Q: What does HSE give for rhombohedral ordered Sn$_{0.25}$Si$_{0.75}$Te [R3m] (temperature: 300)?
A: The lattice thermal conductivity along c at 300 K by the Boltzmann equation in HSE06 is 1.87 W/(m K).

Task: estimate the r²SCAN result for the (001) surface of Sc5Se4S [I4/m].
Answer: work function 2.97 eV